{"compound": "InGaZnO4", "space_group": "P2/m", "system": "Zn on Ga's site next to a vacancy of O, Ga and Zn ordered in rows, charge -1, on the O site with 2 Ga at 1.88 to 2.15 Å and 2 Zn at 1.97 Å, atom: Zn with 4 O at 2.04 to 2.21 Å, part of the defect", "method": "HSE06 ΔSCF on r2SCAN geometries", "remark": "such values missed their lab check, which had only other elements", "Zn 2p binding energy shift with respect to the pristine bulk [eV]": -0.52}
{"compound": "amorphous indium gallium zinc oxide with an atomic ratio of In:Ga:Zn = 1:3:6", "system": "Zn atom (neighbours O at 1.88, 1.89, 1.92 and 2.11 Å; nearest metal Ga at 2.95 Å; 2.75 Å from the defect) at an O vacancy (charge +2; the missing O was bonded to 1 Ga and 3 Zn; nearest metals Zn at 2.0 Å, Zn at 2.5 Å, Zn at 2.7 Å, Ga at 2.8 Å and Ga at 3.1 Å)", "method": "HSE06 ΔSCF on r2SCAN geometries", "remark": "not checked against measurements; a learned potential made the glass; includes a lasting rearrangement of the glass; without the cell's charged background, about 0.2 eV higher per unit of positive charge", "Zn 2p XPS binding energy shift vs. the mean over Zn atoms in the defect-free film [eV]": -0.56}
{"compound": "a-InZnO (In:Zn = 1:3)", "system": "Zn atom (neighbours O at 1.94, 1.96 and 1.97 Å; H at 1.74 Å; nearest metal Zn at 3.03 Å; 1.74 Å from the defect) at an O vacancy holding one H (charge +1; as H on metal; the missing O was bonded to 1 In and 3 Zn; nearest metals Zn at 1.9 Å, In at 2.1 Å, Zn at 2.3 Å, Zn at 2.8 Å and Zn at 3.2 Å)", "method": "LAK ΔSCF on r2SCAN geometries", "remark": "not checked against measurements; a learned potential made the glass; without the cell's charged background, about 0.2 eV higher per unit of positive charge", "Zn 2p XPS binding energy shift vs. the mean over Zn atoms in the defect-free film [eV]": 0.39}
{"compound": "amorphous indium gallium zinc oxide with an atomic ratio of In:Ga:Zn = 1:1:4", "system": "Zn atom (neighbours O at 1.93, 1.93 and 2.03 Å; H at 1.66 Å; nearest metal Zn at 2.92 Å; 1.66 Å from the defect) at an O vacancy holding two H (charge 0; as two H on metals; the missing O was bonded to 4 Zn; nearest metals Zn at 1.9 Å, Zn at 2.0 Å, Zn at 2.1 Å, Zn at 2.1 Å and Zn at 3.7 Å)", "method": "r2SCAN ΔSCF", "remark": "not checked against measurements; a learned potential made the glass; includes a lasting rearrangement of the glass", "Zn 2p XPS binding energy shift vs. the mean over Zn atoms in the defect-free film [eV]": -0.01}
{"compound": "a-InZnO (In:Zn = 1:2)", "system": "Zn atom (neighbours O at 1.95, 1.99, 2.06 and 2.09 Å; nearest metal Zn at 2.89 Å), no defects, quench #1", "method": "LAK ΔSCF on r2SCAN geometries", "remark": "not checked against measurements; a learned potential made the glass", "Zn 2p XPS binding energy shift vs. the mean over Zn atoms in the defect-free film [eV]": 0.36}
{"compound": "amorphous HfO2 on amorphous In3GaZn2O8", "system": "Zn atom (bonded to 4 O at 1.88 to 2.03 Å; 1.3 Å into the amorphous HfO2 from the interface) in a stack", "method": "PBEsol ΔSCF on HSE06 geometries", "remark": "atoms' shifts narrowly missed their lab check; one small model of the interface; includes this model's interface dipole", "zinc 2p binding energy minus its average over the interior of the amorphous In3GaZn2O8 layer [eV]": 0.03, "initial-state Zn 2p core-level shift with respect to the average line position inside the a-In3GaZn2O8 [eV]": 0.07, "screening contribution to the Zn 2p binding energy shift relative to the average in the amorphous In3GaZn2O8 interior [eV]": -0.04}
{"compound": "a-GaZnO (Ga:Zn = 1:5)", "system": "Zn atom (neighbours O at 1.95, 1.96, 2.06, 2.12 and 2.31 Å; nearest metal Zn at 2.87 Å), no defects, quench #2", "method": "HSE06 ΔSCF on r2SCAN geometries", "remark": "not checked against measurements; a learned potential made the glass", "Zn 2p XPS binding energy shift vs. the mean over Zn atoms in the defect-free film [eV]": -0.10}
{"compound": "amorphous In-Ga-Zn oxide (In:Ga:Zn = 2:2:1)", "system": "Zn atom (neighbours O at 1.96, 2.01, 2.02, 2.15 and 2.23 Å; nearest metal Ga at 2.89 Å), defect-free, quenched sample 3", "method": "HSE06 ΔSCF on r2SCAN geometries", "remark": "not checked against measurements; a learned potential made the glass", "Zn 2p XPS binding energy shift vs. the mean over Zn atoms in the defect-free film [eV]": -0.02}